Calculated properties

## orthorhombic CoAg<sub>3</sub>Ti<sub>2</sub>Al<sub>2</sub> (#21)
MACE-MPA-0 (machine-learned potential) results
remark: doubtful: the cell and its end members may not have kept one structure
E<sub>mix</sub> (ref. CoAg<sub>3</sub>Al<sub>4</sub> and CoAg<sub>3</sub>Ti<sub>4</sub>, both C222): -71.08 meV per atom